GGA-PBEsol gives a (100) film of Y2RhSi2 (about 13 Å thick (on the ordered crystal's own axes)) a DOS near E_F (about ±0.2 eV) of 0.684 states/eV per atom. HSE predicts that the (100) MgRu2Sn2 surface (P4/mbm, No. 127) (film thickness 7.4 Å) has a DOS near E_F (about ±0.2 eV) of 0.668 states/eV per atom. HISS gives the (001) surface of Ti3Nb2C4 (C2/m) (13.1 Å film) a DOS near E_F (about ±0.2 eV) of 0.319 states/eV per atom. r²SCAN predicts that SrCa2Au (P4mm) has a DOS near E_F (about ±0.2 eV) of 0.847 states/eV per atom and an average Fermi velocity of 3.794 10⁵ m/s. GGA-PBEsol predicts that the (100) Ag2Cu5 surface (I4/mmm, No. 139) (film thickness 6.9 Å) (remark: doubtful) has a DOS near E_F (about ±0.2 eV) of 0.280 states/eV per atom. GGA-PBEsol gives Ta4Nb3 (R-3m, No. 166) a DOS near E_F (about ±0.2 eV) of 1.365 states/eV per atom, a Hill shear modulus of 55.83 GPa, a VRH Young's modulus of 153.0 GPa, an elastic stiffness constant C11 of 268.9 GPa, an elastic stiffness constant C12 of 157.7 GPa and an elastic stiffness constant C13 of 163.9 GPa. HSE12 predicts that the (010) HfZr2MoC4 surface (C2/m, No. 12) (film thickness 4.8 Å) has a DOS near E_F (about ±0.2 eV) of 0.249 states/eV per atom. DFT-LDA gives the (001) rutile VO2 surface (P4_2/mnm, No. 136) (film thickness 5.6 Å) a DOS near E_F (about ±0.2 eV) of 0.648 states/eV per atom, a spin polarisation near the Fermi level of 57.83 % and a largest local magnetic moment (spin contribution) of 0.987 Bohr magnetons. PBEsol+U predicts that Ho2SbO2 (I4/mmm, No. 139) has a DOS near E_F (about ±0.2 eV) of 0.128 states/eV per atom, a spin polarisation near the Fermi level of -0.11 % and a largest local magnetic moment (spin contribution) of 3.944 Bohr magnetons. HSE predicts that the (110) RhNiCuGa surface (F-43m, No. 216) (film thickness 10.2 Å) has a DOS near E_F (about ±0.2 eV) of 0.274 states/eV per atom. GGA-PBEsol gives IrPd8 (I4/mmm, No. 139) a DOS near E_F (about ±0.2 eV) of 2.014 states/eV per atom, a Hill shear modulus of 68.76 GPa, a VRH Young's modulus of 187.0 GPa, an elastic stiffness constant C11 of 330.9 GPa, an elastic stiffness constant C12 of 142.1 GPa and an elastic stiffness constant C13 of 192.5 GPa. HSE predicts that the (10-11) surface of GdGa2 (P6/mmm) (10.8 Å film) has a DOS near E_F (about ±0.2 eV) of 0.362 states/eV per atom, a spin polarisation near the Fermi level of -6.38 % and a largest local magnetic moment (spin contribution) of 7.160 Bohr magnetons. r²SCAN predicts that a slab cut parallel to the (100) plane of CaPd2Sn (slab thickness of about 8 Å, indexed in the ordered cell, Sn atoms nearest the surface replaced with Pb) has a DOS near E_F (about ±0.2 eV) of 0.546 states/eV per atom. SOGGA gives the (001) Nb2O2F3 surface (C2/c, No. 15) (film thickness 8.1 Å) a DOS near E_F (about ±0.2 eV) of 0.395 states/eV per atom. HSEsol gives the (001) Y3Ge2Si2 surface (C2/m, No. 12) (film thickness 6.7 Å) a DOS near E_F (about ±0.2 eV) of 0.460 states/eV per atom. GGA-PBEsol gives the (110) surface of Fr2NbBr6 (Fm-3m) (15.2 Å film) a DOS near E_F (about ±0.2 eV) of 1.240 states/eV per atom. GGA-PBEsol predicts that the (10-10) TaIrCo surface (P6_3/mmc, No. 194) (film thickness 14.6 Å) has a DOS near E_F (about ±0.2 eV) of 0.751 states/eV per atom. OFR2 gives Sr2Pt2Al3 (C2/m, No. 12) a DOS near E_F (about ±0.2 eV) of 0.410 states/eV per atom. AM05 gives the (11-20) Hf4ZnAlN2 surface (P-6m2, No. 187) (film thickness 6.4 Å) a DOS near E_F (about ±0.2 eV) of 0.559 states/eV per atom. GGA-PBEsol predicts that the (010) YC surface (C2/m, No. 12) (film thickness 7.0 Å) has a DOS near E_F (about ±0.2 eV) of 0.683 states/eV per atom. r²SCAN predicts that the (100) HfTi4MoN6 surface (C2/m, No. 12) (film thickness 13.6 Å) has a DOS near E_F (about ±0.2 eV) of 0.359 states/eV per atom. DFT-LDA gives the (100) TaRh2 surface (Cmmm, No. 65) (film thickness 5.8 Å) a DOS near E_F (about ±0.2 eV) of 0.680 states/eV per atom. DFT-LDA gives Pd2B (Pnnm, No. 58) a DOS near E_F (about ±0.2 eV) of 0.283 states/eV per atom. GGA-PBEsol gives the (100) surface of Pt2CuAl (I4/mmm) (8.0 Å film) a DOS near E_F (about ±0.2 eV) of 0.453 states/eV per atom.